Computed values

Task: estimate the rev-vdW-DF2 result for the reaction cyclo[C(CH2CH3)CH2CH2CH2CH]* → cyclo[C(CH2CH3)CH2CH2CHCH]* + H* on Mo(110) (remark: not checked against measurements).
Answer: ΔE_rxn (species adsorbed separately) -0.52 eV

Task: estimate the HSE result for tetragonal (P42/nmc) ZrO2:Zn with Zn at a cation-site fraction of 9.38% and compensating V_O at an O-site fraction of 4.69% (stress-free, one quasi-random Zr29Zn3O61 cell) (remark: not checked against measurements; the tetragonal cell is distorted, and is tetragonal only on average).
Answer: calculated band gap (counting any defect levels) 5.28 eV

Q: What does rev-vdW-DF2 give for Al(CH3)2F(a) → Al(CH3)2(a) + F(a) on the W(110) facet (remark: this method puts whole depositions too far uphill; a bond is so stretched that an adsorbate may be little more than its pieces)?
A: The ΔE_rxn (species adsorbed separately) is 0.60 eV.

Q: What does HSE give for a pair made of H at an interstitial site and H at an interstitial site in h-boron nitride (at the measured lattice, charge +1, spin 1/2, about Cs symmetry, nucleus: B with 3 N at 1.43 to 1.46 Å, 2.95 Å from the atom with the most spin, mean of 2 alike) (remark: this charge is never the stable one; in a test radical the isotropic part was over 25% off the all-electron value)?
A: The ¹¹B isotropic HFCC is -4.19 MHz and the axial part b of the boron-11 hyperfine tensor (where A∥ = a + 2b) is -0.90 MHz.

Q: What does r²SCAN+rVV10 give for a single Cu adatom on 2 ML pseudomorphic Co/Cu(100) (remark: this method missed its lab check on metal adatoms; the added element's arrangement is assumed)?
A: The adatom adsorption energy E_ads (gas-phase atom as zero, negative if bound) is -3.431 eV.

Q: What does harmonic transition-state theory on r²SCAN+rVV10//rev-vdW-DF2 give for the reaction Hf(N(CH3)2)2(NH3)* → Hf(N(CH3)2)(NH3)* + N(CH3)2* on Hf/N-terminated HfN(100) (remark: the same calculation in rev-vdW-DF2 missed its lab check on barriers; the program warned about an electronic state; a lower minimum than the products' lies just after the saddle)?
A: The log10 of the reverse rate constant in s⁻¹ at 300 °C, per site at unit coverages is 8.0.

Task: estimate the r²SCAN + spin-orbit coupling result for tetragonal intermetallic Nb5Ga3 (#140) (r2SCAN structure).
Answer: a-axis ρ₀λ figure of merit in the constant-mean-free-path approximation 32.4 ×10⁻¹⁶ Ω m², (ρ₀λ)_c, constant mean free path 13.9 ×10⁻¹⁶ Ω m² and resistivity scaling figure of merit ρλ (constant-λ approximation, from orientation-averaged σ) 22.5 ×10⁻¹⁶ Ω m²

Task: estimate the PBEsol ΔSCF on r²SCAN+rVV10 geometries result for a C atom (bonded to 3 H and N; C-N 1.48 Å; one of 5 alike) of intact adsorbed Al(NMe2)3 on bare NiAl(110) (coverage 1.08 per nm²) (remark: its lab check passed, but had no case like this).
Answer: C 1s core-electron binding energy (CEBE) from EF on a scale anchored to one measured line 285.35 eV